## Aurivillius-phase SrBi2Ta2O9 (Cmc21), Li on Bi's site
DFT-HSE06 results
remark: this charge state isn't settled
minimum Li–O interatomic distance in charge state +3: 1.90 Å
off-center displacement of Li (charge state +3): 1.45 Å
minimum Li–O interatomic distance in charge state +2: 1.89 Å
off-center displacement of Li (charge state +2): 1.62 Å
minimum Li–O interatomic distance in charge state -2: 1.95 Å
off-center displacement of Li (charge state -2): 0.76 Å